Simulation summary

tetragonal Ga3 In8 Sn4 in P-4m2; r2SCAN meta-GGA; plasma frequency 5.78 eV; rms Fermi velocity 8.88 ×10⁵ m/s; resistivity times mean free path 14.3 ×10⁻¹⁶ Ω m²; lowest plasma frequency 5.61 eV; highest plasma frequency 5.86 eV; resistivity times mean free path along best axis 13.5 ×10⁻¹⁶ Ω m²
monoclinic Pd1 Pr1 Si1 in P21/c; r2SCAN meta-GGA; plasma frequency 1.68 eV; rms Fermi velocity 2.39 ×10⁵ m/s; resistivity times mean free path 45.0 ×10⁻¹⁶ Ω m²; lowest plasma frequency 1.18 eV; highest plasma frequency 1.99 eV; resistivity times mean free path along best axis 31.6 ×10⁻¹⁶ Ω m²
cubic Al1 Li2 Pt1 in F-43m; r2SCAN meta-GGA; plasma frequency 7.57 eV; rms Fermi velocity 9.48 ×10⁵ m/s; resistivity times mean free path 8.60 ×10⁻¹⁶ Ω m²
hexagonal Au1 Ce2 Si3 in P-6m2; r2SCAN meta-GGA; plasma frequency 2.02 eV; rms Fermi velocity 1.72 ×10⁵ m/s; resistivity times mean free path 27.4 ×10⁻¹⁶ Ω m²; lowest plasma frequency 1.56 eV; highest plasma frequency 2.22 eV; resistivity times mean free path along best axis 25.1 ×10⁻¹⁶ Ω m²
tetragonal Al1 Fe4 Ti5 in P4/mmm; r2SCAN meta-GGA; plasma frequency 3.63 eV; rms Fermi velocity 3.55 ×10⁵ m/s; resistivity times mean free path 15.7 ×10⁻¹⁶ Ω m²; lowest plasma frequency 2.36 eV; highest plasma frequency 4.12 eV; resistivity times mean free path along best axis 12.6 ×10⁻¹⁶ Ω m²
orthorhombic Ca1 Cu1 Ga4 in Cmcm; r2SCAN meta-GGA; plasma frequency 5.51 eV; rms Fermi velocity 8.81 ×10⁵ m/s; resistivity times mean free path 15.4 ×10⁻¹⁶ Ω m²; lowest plasma frequency 5.15 eV; highest plasma frequency 6.15 eV; resistivity times mean free path along best axis 13.5 ×10⁻¹⁶ Ω m²
Ca2GeN in Cmcm; r2SCAN meta-GGA; plasma frequency 3.93 eV; rms Fermi velocity 7.11 ×10⁵ m/s; resistivity times mean free path 27.1 ×10⁻¹⁶ Ω m²; lowest plasma frequency 0.56 eV; highest plasma frequency 6.10 eV; resistivity times mean free path along best axis 12.8 ×10⁻¹⁶ Ω m²
tetragonal Al2 Sc1 Ti1 in P4/mmm; r2SCAN meta-GGA; plasma frequency 3.70 eV; rms Fermi velocity 4.55 ×10⁵ m/s; resistivity times mean free path 18.1 ×10⁻¹⁶ Ω m²; lowest plasma frequency 2.55 eV; highest plasma frequency 4.16 eV; resistivity times mean free path along best axis 14.7 ×10⁻¹⁶ Ω m²
cubic Fe2 In1 Ta1 in Fm-3m; r2SCAN meta-GGA; plasma frequency 3.00 eV; rms Fermi velocity 3.79 ×10⁵ m/s; resistivity times mean free path 21.6 ×10⁻¹⁶ Ω m²
rhombohedral Al2 Au4 Mg1 Sc1 in R-3m; r2SCAN meta-GGA; plasma frequency 5.88 eV; rms Fermi velocity 7.81 ×10⁵ m/s; resistivity times mean free path 12.1 ×10⁻¹⁶ Ω m²; lowest plasma frequency 5.66 eV; highest plasma frequency 6.30 eV; resistivity times mean free path along best axis 10.6 ×10⁻¹⁶ Ω m²
orthorhombic P4 Pt1 Sr3 in Immm; r2SCAN meta-GGA; plasma frequency 1.63 eV; rms Fermi velocity 3.77 ×10⁵ m/s; resistivity times mean free path 76.4 ×10⁻¹⁶ Ω m²; lowest plasma frequency 0.54 eV; highest plasma frequency 2.37 eV; resistivity times mean free path along best axis 39.3 ×10⁻¹⁶ Ω m²
tetragonal S1 Sb5 Sr8 in I-4; r2SCAN+rVV10; plasma frequency 1.42 eV; rms Fermi velocity 2.21 ×10⁵ m/s; resistivity times mean free path 58.0 ×10⁻¹⁶ Ω m²; lowest plasma frequency 1.41 eV; highest plasma frequency 1.44 eV; resistivity times mean free path along best axis 57.3 ×10⁻¹⁶ Ω m²
tetragonal Ca1 Hf1 Rh1 in P4/nmm; r2SCAN meta-GGA; plasma frequency 3.00 eV; rms Fermi velocity 2.96 ×10⁵ m/s; resistivity times mean free path 17.6 ×10⁻¹⁶ Ω m²; lowest plasma frequency 2.06 eV; highest plasma frequency 3.38 eV; resistivity times mean free path along best axis 14.1 ×10⁻¹⁶ Ω m²
monoclinic La6 P2 Sb1 Te3 in C2/m; r2SCAN+rVV10; plasma frequency 2.49 eV; rms Fermi velocity 4.44 ×10⁵ m/s; resistivity times mean free path 37.4 ×10⁻¹⁶ Ω m²; lowest plasma frequency 2.16 eV; highest plasma frequency 2.89 eV; resistivity times mean free path along best axis 27.8 ×10⁻¹⁶ Ω m²
rhombohedral Ba2 O12 Os3 Rb1 in R-3m; r2SCAN meta-GGA; plasma frequency 0.89 eV; rms Fermi velocity 2.18 ×10⁵ m/s; resistivity times mean free path 143 ×10⁻¹⁶ Ω m²; lowest plasma frequency 0.16 eV; highest plasma frequency 1.08 eV; resistivity times mean free path along best axis 96.9 ×10⁻¹⁶ Ω m²
Ti2Ru5GeB2 in P4/mbm; r2SCAN meta-GGA; plasma frequency 3.32 eV; rms Fermi velocity 3.42 ×10⁵ m/s; resistivity times mean free path 17.1 ×10⁻¹⁶ Ω m²; lowest plasma frequency 2.08 eV; highest plasma frequency 4.95 eV; resistivity times mean free path along best axis 8.69 ×10⁻¹⁶ Ω m²